Simulation summary

We ran r2SCAN+D3 on H3F6N (No. 146) and found that its ΔHf is -1.17 eV/atom.

We ran r2SCAN meta-GGA on ScBeLiN2 (No. 156) and found that its ΔHf is -1.31 eV/atom.

When AlHgMg2 (No. 123) is calculated with r2SCAN meta-GGA, the ΔHf is -0.05 eV/atom.

When TiBa2Si2O8 (No. 100) is calculated with DFT (PBEsol), the ΔHf is -3.10 eV/atom.